Simulation summary

Compound	Space group	Theory	Result
Sr2HFCl2	No. 115	DFT-PBEsol	lowest optical phonon at the zone centre (negative if imaginary) 103.8 cm⁻¹; mean electronic relative permittivity 3.334; long-wavelength refractive index (mean over directions) 1.826; birefringence (extraordinary less ordinary index) 0.007
ordered Mg0.4Hg0.2Zn0.4S	No. 160	DFT (r2SCAN)	formation energy -1.1 eV per atom